First-principles data

free-standing monolayer ZrNCl (β)
functional: HSE
remark: such values missed their lab check
valence band maximum relative to the vacuum level: -7.43 eV

gas-phase dissociation Ir(EtCp)⁻ → Ir⁻ + EtCp
functional: ωB97M-V//ωB97X-D3(BJ)
remark: not checked against measurements
dissociation energy at 0 K: 2.58 eV

AlAs (F-43m), interstitial Li at the intrinsic stacking fault on (111), charge +1
functional: r²SCAN
remark: not checked against measurements
segregation energy (on the lowest site in the fault, negative if bound, from the side of the polar fault on which the guest's energy is lower): 0.076 eV
segregation energy (on the lowest site near the fault, negative if bound, from the side of the polar fault on which the guest's energy is lower): -0.003 eV

the gas-phase abstraction Ru(chd)(CO)3 + H → Ru(cyclo[CH2CHCHCHCHCH])(CO)3 + H2, chd: 1,3-cyclohexadiene
functional: ωB97M-V//ωB97X-D3(BJ)
remark: this method missed its lab check on transition metals' reaction enthalpies
reaction enthalpy at 298 K: -66.1 kJ/mol
Gibbs energy of reaction at 100 °C and 1 bar: -80.1 kJ/mol
Gibbs energy of reaction at 200 °C and 1 bar: -84.0 kJ/mol
Gibbs energy of reaction at 300 °C and 1 bar: -87.9 kJ/mol
Gibbs energy of reaction at 400 °C and 1 bar: -91.9 kJ/mol

substitutional Cu impurity at a lattice site 4.6 Å beneath the (110) surface of Nb
functional: rev-vdW-DF2
height of Cu above the clean surface's top atoms: -4.59 Å
displacement of Cu from the lattice site: 0.01 Å
distance from Cu to the nearest Nb: 2.82 Å
Bader charge of Cu: -0.75 e
largest displacement of a host atom: 0.08 Å

gas-phase dissociative electron attachment e⁻ + Te(NHMe)2 → Te(NHMe)⁻ + NHMe
functional: ωB97M-V//ωB97X-D3(BJ)
remark: not checked against measurements
thermochemical threshold energy at 0 K: 0.45 eV

gaseous ZrF2(NMe2), name: (dimethylamido)difluorozirconium
functional: CCSD(T)//ωB97X-D3(BJ)
remark: not checked against measurements
vertical ionization energy: 6.81 eV
adiabatic ionization energy: 6.69 eV
vertical electron affinity: 0.65 eV
adiabatic electron affinity: 0.71 eV
anion vertical detachment energy: 0.73 eV

Cl2 adsorbed on a bare InP(110) slab, coverage 0.68 per nm², intact
functional: HSE06-D3//r2SCAN+rVV10
remark: the same calculation in r2SCAN+rVV10 missed its lab check; at best metastable, as a reacted form is lower in r2SCAN+rVV10
adsorption energy (negative if bound): -0.45 eV

amorphous InGaZnO4 (cooled at 270 K/ps), In atom (bonded to 5 O; to 6 O without the defect; 2.59 Å from the defect) at an O vacancy holding two H (charge +2; as one H on metal and a hydroxyl; the missing O was bonded to 2 In and 2 Ga; nearest metals Ga at 1.8 Å, In at 2.0 Å, Ga at 2.4 Å, In at 2.6 Å and In at 3.7 Å)
functional: LAK on r2SCAN geometries
remark: such values missed their lab check, which had only other elements; a learned potential made the glass
quadrupole coupling C_Q of ¹¹⁵In: -138 MHz

H2 on Mo(110) with 12.5 preadsorbed CO per nm², 1.12 nm² cell
functional: RPBE//rev-vdW-DF2
remark: the same calculation in rev-vdW-DF2 missed its lab check on clean surfaces; it may split as it lands; it binds differently on the clean surface
change in adsorption energy from the clean surface (positive if weaker): 0.21 eV

LaRh2Ge2 (I4/mmm), r2SCAN structure
functional: r²SCAN
product ρλ of resistivity and mean free path (constant mean free path, along a): 22.7 ×10⁻¹⁶ Ω m²
product ρλ of resistivity and mean free path (constant mean free path, along c): 10.8 ×10⁻¹⁶ Ω m²
product ρλ of resistivity and mean free path (constant mean free path, from the conductivity's mean over directions): 16.6 ×10⁻¹⁶ Ω m²

neutral F atom interacting with a neutral In atom in vacuum, lowest electronic state found
functional: scalar-relativistic r2SCAN
highest occupied orbital energy (0.2 Å apart): -6.03 eV
highest occupied orbital energy (0.25 Å apart): -5.71 eV
highest occupied orbital energy (0.3 Å apart): -5.62 eV
highest occupied orbital energy (0.35 Å apart): -5.36 eV
highest occupied orbital energy (0.4 Å apart): -4.55 eV
highest occupied orbital energy (0.45 Å apart): -4.31 eV

TiNiSi-type RuScSi, r2SCAN structure, axes b < a < c
functional: LAK
ballistic conductance per area (across the (001) plane): 0.544 ×10¹⁵ S/m²
ballistic conductance per area (across the (100) plane): 0.392 ×10¹⁵ S/m²
ballistic conductance per area (across the (010) plane): 0.654 ×10¹⁵ S/m²
ballistic conductance per area (across the (110) plane): 0.592 ×10¹⁵ S/m²
ballistic conductance per area (across the (101) plane): 0.483 ×10¹⁵ S/m²
ballistic conductance per area (across the (011) plane): 0.648 ×10¹⁵ S/m²

an adatom of Bi on free-standing monolayer 1T-HfSe2
functional: dielectric-dependent range-separated hybrid r2SCAN
most stable charge with Fermi level in mid gap: 1 e
highest stable charge: 2 e
lowest stable charge: -1 e

N on O's site in amorphous In-Ga-Zn oxide (In:Ga:Zn = 2:2:1), at an O site originally bonded to In at 2.04 Å, In at 2.06 Å, In at 2.07 Å
functional: HSE06 (relaxed in HSE06)
remark: a learned potential made the glass; not checked against measurements, and a related check on crystals missed; one site in one model
transition level below conduction band (+1/0): 1.05 eV
transition level below conduction band (0/-1): 1.14 eV
transition level above valence band (+1/-1): 1.38 eV
transition level above valence band (+1/0): 1.43 eV
transition level above valence band (0/-1): 1.33 eV

clean RuAl(110) slab, surface Ru atom (bonded to H, 6 Al and 4 Ru; 0.1 Å above the adsorbate-free surface's top heavy atom) beside reacted AlHMe2 (split into C2H6Al (on Ru) and H (on Ru)), coverage 1.00 per nm²
functional: r2SCAN+rVV10
remark: other products may be lower
bond length Ru-H: 1.82 Å
shortest bond length Ru-Al: 2.58 Å
longest bond length Ru-Al: 2.63 Å
shortest bond length Ru-Ru: 2.90 Å
longest bond length Ru-Ru: 3.04 Å

gaseous (1,5-cyclooctadiene)(ethylcyclopentadienyl)iridium (Ir(EtCp)(cod)), C atom (bonded to H, 2 C and Ir; C-C 1.44 to 1.53 Å, C-Ir 2.11 Å; one of 4 alike), isolated molecule
functional: HSE06 ΔSCF on r2SCAN+rVV10 geometries
remark: its lab check passed, but lacked some of these elements
core-level C 1s binding energy (from the vacuum level, calibrated to one measured line): 289.36 eV
core-level C 1s binding-energy shift (relative to C bonded to 4 H in gaseous CH4): -1.48 eV

a free-standing (001) film of 2 cation layers cut from tetragonal (P42/nmc) ZrO2, indexed on a 3.6 × 3.6 × 5.2 Å cell, with 2 H2O taken up on each face per 26 Å² cell
functional: one-shot HSE06 on r2SCAN+rVV10 orbitals and geometries
remark: not checked against measurements; the film left that phase as it relaxed, and what it became depends on the search
excess energy per surface area (mean of both faces, relative to the crystal and free H2O at 0 K): -0.064 J/m²
energy relative to the bulk monoclinic (P21/c) phase and free H2O at 0 K: 45.2 meV per cation

SiMe3Cl adsorbed on bare bixbyite In2O3(111), coverage 0.56 per nm², intact
functional: RPBE-D3//r2SCAN+rVV10
remark: not checked against measurements; at best metastable, as a reacted form is lower in r2SCAN+rVV10
adsorption energy (negative if bound): -0.83 eV

the reaction BH2OC(CH3)(CHC(CH3)(O))* → acac* + BH2* on Ir(211), acac: acetylacetonate
functional: harmonic transition-state theory on rev-vdW-DF2
remark: this method missed its lab check on barriers; a bond is so stretched that an adsorbate may be little more than its pieces; the barrier may be far too high, as the path may not begin at the reactant's lowest pose; the saddle is mainly another motion than the bond's breaking; further bonds break past the saddle
log10 of the forward rate constant in s⁻¹ (200 °C): 4.5
log10 of the forward rate constant in s⁻¹ (300 °C): 5.9
log10 of the forward rate constant in s⁻¹ (400 °C): 6.8

near-interface oxygen vacancy in the Al2O3/As-terminated In0.5Ga0.5As(001) stack, 1.8 Å into the amorphous Al2O3 from interface 1, the upper As-terminated (001) face of In0.5Ga0.5As against Al2O3, total charge +1, reaction: H in the O vacancy → the vacancy + H on a nearby anion
functional: r²SCAN
remark: one path at one site in one model; an end point may not be fully relaxed; the path dips below its end; not checked against measurements
reaction energy (final less initial state): 0.78 eV

the reaction CH3NC(CH3)NCH2* → CH3NC(CH3)NCH* + H* on Ru(10-15)
functional: optB88-vdW//rev-vdW-DF2
remark: not checked against measurements
reaction energy (each species adsorbed separately): 0.04 eV

amorphous In-Ga-Zn-O (In:Ga:Zn = 1:1:2), O atom (bonded to 2 In and 1 Ga; 3.72 Å from the defect) at interstitial H (charge +1; as a hydroxyl; nearest metals Ga at 2.4 Å, Zn at 2.5 Å, Zn at 2.6 Å, Zn at 2.8 Å and Ga at 2.9 Å)
functional: r²SCAN
remark: not checked against measurements; a learned potential made the glass; without the cell's charged background, about 0.2 eV higher per unit of positive charge; with the core hole its sign may differ
initial-state O 1s binding-energy shift (relative to its element's mean in the defect-free film): 0.08 eV
initial-state O 1s binding-energy shift (relative to the same atom without the defect): -0.01 eV

freestanding (001)-oriented brookite (Pbca) TiO2 film 6 cation layers thick, indexed on a 9.2 × 5.4 × 5.1 Å cell, at -2% biaxial strain, bare
functional: r2SCAN+rVV10
remark: not checked against measurements
in-plane stress along the cell's 5.33 Å edge (of the equally strained bulk crystal, positive if tensile): -7.14 GPa
in-plane stress perpendicular to the cell's 5.33 Å edge (of the equally strained bulk crystal, positive if tensile): -5.90 GPa
in-plane shear stress magnitude along the cell's 5.33 Å edge (of the equally strained bulk crystal): 0.04 GPa
surface stress along the cell's 5.33 Å edge (positive if tensile): 3.07 N/m
surface stress perpendicular to the cell's 5.33 Å edge (positive if tensile): 2.65 N/m
magnitude of the shear surface stress along the cell's 5.33 Å edge: 0.00 N/m